Calculated properties

| compound | symmetry | case | theory | remark | result |
|---|---|---|---|---|---|
| monoclinic hafnium(IV) oxide | No. 14 | substitutional W impurity at the Hf site, total magnetic moment 2 μB for q = -2 and 1 μB for q = -3, metastable configuration at q = -3 | HSE06 | one charge is never the lowest (negative U); the same atoms are lower as another defect; one charge would lose its carrier to a band; such values missed their lab check | relaxation energy (charge -2, from the geometry of charge -3) 1.06 eV; Huang Rhys factor (charge -2, from the geometry of charge -3) 37; effective phonon energy (charge -2, along the -2/-3 configuration coordinate) 24 meV; effective phonon energy (charge -3, along the -2/-3 configuration coordinate) 23 meV |
| α-quartz silicon(IV) oxide | No. 154 | substitutional S impurity at the O site adjacent to an O vacancy, total magnetic moment 1 μB for q = +1 and 0 μB for q = 0, metastable configuration at q = 0 | HISS | one charge is never the lowest (negative U); such values missed their lab check | relaxation energy (charge +1, from the geometry of charge 0) 1.49 eV; Huang Rhys factor (charge +1, from the geometry of charge 0) 35; effective phonon energy (charge +1, along the +1/0 configuration coordinate) 36 meV; relaxation energy (charge 0, from the geometry of charge +1) 1.55 eV; Huang Rhys factor (charge 0, from the geometry of charge +1) 34; effective phonon energy (charge 0, along the +1/0 configuration coordinate) 38 meV |
| β-Si3N4 | P63/m | Ag on Si's site, net spin 3 μB at charge 0 and 2 μB at charge -1 | r2SCAN | from an extrapolated curve; such values missed their lab check | relaxation energy (charge 0, from the geometry of charge -1) 0.48 eV; Huang Rhys factor (charge 0, from the geometry of charge -1) 11 |
| elemental silicon | - | substitutional Y dopant, total spin moment of 0 μB in the +1 charge state and 1 μB in the 0 charge state | r2SCAN | such values missed their lab check | relaxation energy (charge +1, from the geometry of charge 0) 0.21 eV; Huang Rhys factor (charge +1, from the geometry of charge 0) 22; effective phonon energy (charge +1, along the +1/0 configuration coordinate) 10 meV; relaxation energy (charge 0, from the geometry of charge +1) 0.11 eV; Huang Rhys factor (charge 0, from the geometry of charge +1) 11; effective phonon energy (charge 0, along the +1/0 configuration coordinate) 9 meV |
| gallium mononitride | - | substitutional Mn impurity at the Ga site, total spin moment of 2 μB in the +2 charge state and 3 μB in the +1 charge state | r2SCAN | such values missed their lab check | relaxation energy (charge +2, from the geometry of charge +1) 0.58 eV; Huang Rhys factor (charge +2, from the geometry of charge +1) 11; effective phonon energy (charge +2, along the +2/+1 configuration coordinate) 48 meV; relaxation energy (charge +1, from the geometry of charge +2) 0.66 eV; Huang Rhys factor (charge +1, from the geometry of charge +2) 12; effective phonon energy (charge +1, along the +2/+1 configuration coordinate) 49 meV |
| 4H-carborundum | No. 186 | native C interstitial, total magnetic moment 2 μB for q = 0 and 1 μB for q = -1, metastable configuration at q = 0 | HISS | such values missed their lab check | relaxation energy (charge 0, from the geometry of charge -1) 1.26 eV; Huang Rhys factor (charge 0, from the geometry of charge -1) 27; effective phonon energy (charge 0, along the 0/-1 configuration coordinate) 45 meV; relaxation energy (charge -1, from the geometry of charge 0) 0.92 eV; Huang Rhys factor (charge -1, from the geometry of charge 0) 15; effective phonon energy (charge -1, along the 0/-1 configuration coordinate) 57 meV |
| indium gallium zinc oxide | No. 10 | substitutional S impurity at the O site, cations ordered, O site, first shell of 2 Ga + 2 Zn with mean distance 2.03 Å, m_tot = 0 μB at q = +2 and 1 μB at q = +1, metastable (not lowest-energy) state at q = +2 | HISS | one charge is never the lowest (negative U); a lower electronic state was found; such values missed their lab check | relaxation energy (charge +2, from the geometry of charge +1) 2.33 eV |